First-principles data

When CaHg<sub>3</sub>F<sub>8</sub> in #221 is calculated with PBEsol (remark: doubtful), the direction-averaged hole mass m<sub>h</sub> (harmonic mean) is 2.422 m₀. We ran PET-OMAD-S (machine-learned potential) on Li<sub>4</sub>CdN<sub>2</sub> in #166 and found that its incompressibility is 67 GPa. We ran r²SCAN on Si2CSn in Fmm2 (+1.5% biaxial strain in the (010) plane) and found that its lowest zone-center optical phonon frequency (negative if imaginary) is 135.6 1/cm. When CaRh<sub>2</sub>GaSi in #107 (pressure: 15 GPa) is calculated with PET-OMat-S (machine-learned potential) (remark: without LO-TO splitting), the highest Γ-point phonon frequency is 420 1/cm. We ran HSE06 on magnesium indium selenide in #227 and found that its theoretical direct gap E<sub>g</sub>,dir is 1.822 eV. We ran LDA on GaSb3As4 in P-3m1 and found that its average volume per atom is 23.0 Å³/atom. We ran HSE06 on SrAlF<sub>6</sub> in #225 (+3.6% (001) biaxial strain) (remark: without LO-TO splitting) and found that its highest Γ-point phonon frequency is 597 1/cm. When Ti<sub>4</sub>C<sub>3</sub> in #65 is calculated with HSE06, the density of states N(E) averaged over approximately E<sub>F</sub> ± 0.2 eV is 0.362 states/eV per atom. When In4As3Sb in Pmm2 is calculated with PBEsol, the lowest zone-center optical phonon frequency (negative if imaginary) is 39.28 1/cm. We ran PBEsol+DMFT on Ta<sub>3</sub>WCo<sub>2</sub> in #42 (-0.75% (001) biaxial strain) and found that its theoretical band gap E<sub>g</sub> is 0.00 eV. When LaIrZn in #187 (uniaxially strained by +0.8% along [1-100]) is calculated with HSEsol, the lowest zone-center optical phonon frequency (negative if imaginary) is 66.53 1/cm. When Ba3CaSe4 in Pm-3m is calculated with r²SCAN, the average volume per atom is 34.5 Å³/atom. When AuCu<sub>2</sub>In in #123 is calculated with PET-OMAD-S (machine-learned potential), the incompressibility is 119 GPa. When Ti<sub>4</sub>MoCu<sub>3</sub> in #123 is calculated with PBEsol (remark: doubtful), the unit cell dimension c is 11.88 angstrom. We ran OFR2 on YGe<sub>2</sub> in #139 and found that its density of states N(E) averaged over approximately E<sub>F</sub> ± 0.2 eV is 0.349 states/eV per atom and its average Fermi velocity is 7.833 10⁵ m/s. We ran PET-OMat-S (machine-learned potential) on BeCdGe<sub>2</sub>As<sub>4</sub> in #82 and found that its G<sub>VRH</sub> is 33.32 GPa, its aggregate Young's modulus Y (VRH) is 84.04 GPa, its C11 is 89.34 GPa, its C12 is 43.77 GPa, its C13 is 43.15 GPa and its C33 is 89.03 GPa. When delta-hafnium(III) nitride (uniaxially strained by -1.2% along [111]) is calculated with HSE06, the density of states N(E) averaged over approximately E<sub>F</sub> ± 0.2 eV is 0.262 states/eV per atom, the average Fermi velocity is 12.39 10⁵ m/s, the elastic strain energy is 1.535 meV atom⁻¹ and the σ (uniaxial, tension positive) is -3.856 GPa. We ran PBEsol on TaMo<sub>2</sub>VSi<sub>4</sub> in #25 (remark: without LO-TO splitting) and found that its highest Γ-point phonon frequency is 433 1/cm. When HfZr<sub>2</sub>S<sub>2</sub>Se<sub>4</sub> in #156 is calculated with PET-OMAD-S+D3(BJ) (machine-learned potential), the formation energy from the elements is -1.45 eV atom⁻¹. When Sr<sub>3</sub>Lu<sub>2</sub>O<sub>5</sub>Te in #123 (at the lattice parameters of Sr<sub>3</sub>Sc<sub>2</sub>O<sub>5</sub>Te) is calculated with HSE06, the photon energy at which the absorption coefficient reaches 10 μm⁻¹ is 4.300 eV, the reflectance (589 nm) is 13.18 %, the n at 589 nm is 2.140, the 589 nm extinction coefficient is 0.000, the n at 193 nm is 2.473 and the 193 nm extinction coefficient is 1.283. When As3PTe6 in Cm is calculated with mBEEF (remark: doubtful: it includes the strain energy of another functional's geometry), the formation energy from the elements is 0.06 eV atom⁻¹. When barium molybdate(VI) in #11 is calculated with HSE06, the theoretical direct gap E<sub>g</sub>,dir is 5.559 eV. As measured, BaMoO4 (scheelite, I41/a) has an optical gap of 4.47 eV (powder, ball-milled 30 min at 850 rpm, crystallite size 27 nm, UV-Vis absorption). When LiI<sub>2</sub> in #2 is calculated with r²SCAN, the theoretical band gap E<sub>g</sub> is 1.77 eV. When purple plague (AuAl2) in Fm-3m (-1% biaxial strain in the (111) plane) is calculated with PBEsol (remark: without LO-TO splitting), the highest Γ-point phonon frequency is 272 1/cm.